First-principles data

* intermetallic ZrAgGa [P-62m, #189]: r²SCAN absorption of a small sphere in water (400 to 700 nm) 17 μm²/μm³, absorption of a small sphere in water (700 to 1350 nm) 4.2 μm²/μm³
* intermetallic La3Ni8Ag [R3m, #160]: r²SCAN absorption of a small sphere in water (400 to 700 nm) 14 μm²/μm³, absorption of a small sphere in water (700 to 1350 nm) 4.1 μm²/μm³
* intermetallic Mg3Au2Ga3 [Cmcm, #63]: r²SCAN absorption of a small sphere in water (400 to 700 nm) 13 μm²/μm³, absorption of a small sphere in water (700 to 1350 nm) 3.4 μm²/μm³
* Sr2CuMnO3S [P4/nmm]: r²SCAN absorption of a small sphere in water (400 to 700 nm) 3.2 μm²/μm³, absorption of a small sphere in water (700 to 1350 nm) 4.2 μm²/μm³